amorphous In-Ga oxide (In:Ga = 2:1), O atom (of a hydroxyl; neighbours Ga at 1.98 Å (which has 5 O), Ga at 2.10 Å (5 O), In at 2.14 Å (6 O); H at 1.005 Å; 1.01 Å from the defect) at interstitial H (charge +1; as a hydroxyl; nearest metals Ga at 2.5 Å, Ga at 2.6 Å, In at 2.7 Å, In at 2.8 Å and In at 2.9 Å), 1 eV broadening, energy scale calibrated to ZnO's measured peak; r2SCAN with a full core hole (remark: not checked against measurements; a learned potential made the glass); absolute height of the 1st of 3 peaks in the oxygen K-edge absorption spectrum: 0.87 Mb; X-ray absorption cross-section σ at the 2nd of 3 O K-edge peaks: 1.14 Mb; oxygen K-edge X-ray absorption cross section at peak 3 of 3: 1.07 Mb
amorphous InGaZnO4 of low density (4.75 g/cm³), O atom (neighbours Ga at 1.92 Å (which has 4 O), Ga at 1.94 Å (5 O), Ga at 1.97 Å (4 O), In at 2.51 Å (5 O)), defect-free, quenched sample 1, 1 eV broadening, energy scale calibrated to ZnO's measured peak; r2SCAN with a full core hole (remark: not checked against measurements; a learned potential made the glass); peak photoabsorption cross section in the single-peaked O K-edge spectrum: 1.39 Mb